Computed values

Q: What does MACE-MPA-0 (machine-learned potential) give for ordered Si₀.₅Ge₀.₅ [P2₁/m] ((001) in-plane biaxial strain of +2%)?
A: The lowest zone-centre optic mode frequency (negative when imaginary) is 90.58 cm-1.

Task: estimate the MACE-MPA-0+D3(BJ) (machine-learned potential) result for CaTaVO₆ [F-43m].
Answer: lowest zone-centre optic mode frequency (negative when imaginary) -149.1 cm-1

Q: What does SevenNet-0 (machine-learned potential) give for BaSrTiZrO6 [Pmmm]?
A: The lowest zone-centre optic mode frequency (negative when imaginary) is -301.8 cm-1.

Task: estimate the DFT-PBE result for SnPb₂S₃ [Immm] ((001) in-plane biaxial strain of +4.5%).
Answer: lowest zone-centre optic mode frequency (negative when imaginary) -111.7 cm-1

Task: estimate the rev-vdW-DF2 result for alpha-tin selenide [Pnma] (under biaxial strain of -2.4% in the (100) plane, other dimensions fixed).
Answer: lowest zone-centre optic mode frequency (negative when imaginary) 28.52 cm-1

Q: What does MACE-MPA-0 (machine-learned potential) give for ordered W₀.₅Mo₀.₅Zn₆ [R-3m]?
A: The lowest zone-centre optic mode frequency (negative when imaginary) is 61.16 cm-1.

Task: estimate the PET-OMAD-S (machine-learned potential) result for In₄AlSbAs₆ [C222].
Answer: lowest zone-centre optic mode frequency (negative when imaginary) 32.32 cm-1

Q: What does GFN1-xTB (tight binding) give for HfSi₄C₅ [P3m1]?
A: The lowest zone-centre optic mode frequency (negative when imaginary) is 54.56 cm-1.

Q: What does PET-OMAD-S (machine-learned potential) give for TaN (tantalum nitride) [P6₃/mmc]?
A: The lowest zone-centre optic mode frequency (negative when imaginary) is 134.2 cm-1.

Q: What does PET-MAD-S 1.6 (machine-learned potential) give for K₆TaNbSe₈ [R3]?
A: The lowest zone-centre optic mode frequency (negative when imaginary) is 21.66 cm-1.

Q: What does SevenNet-0 (machine-learned potential) give for Zn₄HfSiO₈ [I-4]?
A: The lowest zone-centre optic mode frequency (negative when imaginary) is 76.74 cm-1.

Q: What does SevenNet-l3i5 (machine-learned potential) give for PtAgCuGa [Pmmm]?
A: The lowest zone-centre optic mode frequency (negative when imaginary) is 66.58 cm-1.

Task: estimate the GFN1-xTB (tight binding) result for Ga3Al2As4P [R3m].
Answer: lowest zone-centre optic mode frequency (negative when imaginary) 38.58 cm-1

Q: What does DFT-PBEsol give for GaBAsSb [P3m1]?
A: The lowest zone-centre optic mode frequency (negative when imaginary) is 31.49 cm-1.

Task: estimate the PBE+D3(BJ) result for 2H beta-gallium selenide (+3.38% [1-100]/[0001] shear strain).
Answer: lowest zone-centre optic mode frequency (negative when imaginary) 16.94 cm-1

Q: What does GFN1-xTB (tight binding) give for SnSi5 [P3m1] (+1.2% biaxial strain in the (0001) plane)?
A: The lowest zone-centre optic mode frequency (negative when imaginary) is 52.30 cm-1.

Task: estimate the rigid-ion Morse (force field) result for SnZr₂SiO₈ [Cmm2].
Answer: lowest zone-centre optic mode frequency (negative when imaginary) 165.0 cm-1

Q: What does SevenNet-l3i5 (machine-learned potential) give for LuTaO₄ (lutetium tantalate) [P-4m2]?
A: The lowest zone-centre optic mode frequency (negative when imaginary) is -158.0 cm-1.

Q: What does PET-OMat-S (machine-learned potential) give for MnVAs₂ [P-3m1]?
A: The lowest zone-centre optic mode frequency (negative when imaginary) is 180.3 cm-1.

Q: What does DFT-r2SCAN give for a two-dimensional crystal of ZrS₂ (zirconium disulfide)?
A: The lowest zone-centre optic mode frequency (negative when imaginary) is 159.0 cm-1.

Task: estimate the WC result for a two-dimensional crystal of WTe₂ (tungsten ditelluride) (isotropic in-plane strain of +1%).
Answer: lowest zone-centre optic mode frequency (negative when imaginary) 119.3 cm-1

Task: estimate the PET-MAD-S 1.6 (machine-learned potential) result for ScAl₂BSb₄ [P3m1].
Answer: lowest zone-centre optic mode frequency (negative when imaginary) 19.91 cm-1

Task: estimate the PET-MAD-S 1.6 (machine-learned potential) result for KNi₂Se₂ [I4/mmm] ((001) in-plane biaxial strain of -2%).
Answer: lowest zone-centre optic mode frequency (negative when imaginary) 39.40 cm-1

Task: estimate the PET-OMat-S (machine-learned potential) result for Ruddlesden–Popper Ba₃Sn₂O₇.
Answer: lowest zone-centre optic mode frequency (negative when imaginary) 67.00 cm-1

Task: estimate the SevenNet-l3i5 (machine-learned potential) result for ordered Ta₀.₅Nb₀.₅N [Imm2].
Answer: lowest zone-centre optic mode frequency (negative when imaginary) 123.7 cm-1

Task: estimate the PET-OMat-S (machine-learned potential) result for a two-dimensional crystal of CdTiCl₆ (isotropic in-plane strain of +2.4%).
Answer: lowest zone-centre optic mode frequency (negative when imaginary) 36.82 cm-1

Q: What does MACE-MPA-0 (machine-learned potential) give for In₂GaAlO₆ [P-6m2] (under biaxial strain of +2% in the (0001) plane, other dimensions fixed)?
A: The lowest zone-centre optic mode frequency (negative when imaginary) is 84.88 cm-1.

Task: estimate the GFN1-xTB (tight binding) result for In₇P₅As₂ [C2] (ordering with C2 symmetry, 48% of pairs unlike).
Answer: lowest zone-centre optic mode frequency (negative when imaginary) 49.26 cm-1

Task: estimate the DFT-PBEsol result for RbPF₆ (rubidium hexafluorophosphate) [R-3].
Answer: lowest zone-centre optic mode frequency (negative when imaginary) 26.65 cm-1, mean electronic dielectric constant ε∞ 1.911, static refractive index n(0) averaged over directions 1.383 and ne − no 0.015

Q: What does PET-OMAD-S (machine-learned potential) give for Mg₂Cd [Fm-3m]?
A: The lowest zone-centre optic mode frequency (negative when imaginary) is 174.0 cm-1.

Q: What does PET-OMat-S (machine-learned potential) give for Li3Zn [Fm-3m]?
A: The lowest zone-centre optic mode frequency (negative when imaginary) is 168.4 cm-1.

Task: estimate the DFT-PBE result for rutile-type silica.
Answer: lowest zone-centre optic mode frequency (negative when imaginary) 223.0 cm-1 and mean electronic dielectric constant ε∞ 3.469
Measurements on SiO2 (amorphous) find an electronic permittivity of 2.25.